{"compound": "single molybdenum adatom on Co(0001) whose surface layer is a quarter W", "method": "RPBE", "remark": "the added element's arrangement is assumed", "closest Co separation at the diffusion saddle point (lowest-barrier hop) [angstrom]": 2.19, "height above the topmost atom of the clean surface at the saddle point of the lowest-barrier hop [angstrom]": 1.78, "atoms-in-molecules (AIM) charge at the saddle point of the minimum-barrier hop [e]": 0.24, "adatom local spin magnetic moment, magnitude, by Hirshfeld analysis at the saddle of the minimum-barrier hop [μB]": 0.08}